First-principles data

[AM05] CaIr3B [Pm-3m, cubic]: calculated band gap = 0.00 eV
[r2SCAN+D3(BJ)] Ca2PdO4 [Cmmm, orthorhombic]: calculated band gap = 1.40 eV
[r²SCAN] Sb3GaP4 [P3m1, trigonal]: calculated band gap = 0.45 eV
[r²SCAN] Sn2Ge3 [C2/m]: calculated band gap = 0.00 eV
[LDA] Zn2HfO4 [C2/m], -0.5% biaxial strain in the (010) plane: calculated band gap = 2.76 eV
[HSE06] CaMg3C4N8 [R-3m, rhombohedral]: calculated band gap = 4.96 eV
[HSE06] SnSi7 [Cm, monoclinic], (001) biaxial strain, ε = -0.8%: calculated band gap = 0.70 eV
[DD-PBE0] BaBeGeO4 [Cm, monoclinic]: calculated band gap = 7.18 eV
[evGW0@r2SCAN] CaMg2PAs [P3m1, trigonal]: calculated band gap = 2.52 eV
[TASK] Y2AsN [P4/mmm, tetragonal]: calculated band gap = 0.00 eV
[rSCAN] BaSiP2O8 [C2/m], -3% uniaxial strain along [010]: calculated band gap = 6.10 eV
[HISS] zincblende AlP, +1.5% shear deformation between [110] and [001]: calculated band gap = 2.56 eV; vs measured: unstrained AlP (sphalerite, F-43m): band gap = 2.5 eV (298 K)
[LDA] Mg2SnO4 [Pbam, orthorhombic]: calculated band gap = 2.80 eV
[DD-RSH-CAM] AgZnF3 [Pm-3m, cubic], at the lattice parameters of KZnF3: calculated band gap = 7.09 eV
[HSEsol] La2AgSn [Fm-3m]: calculated band gap = 0.00 eV
[PBEsol] Al2PAs [P-4m2, tetragonal], pressure: 1 GPa: calculated band gap = 1.09 eV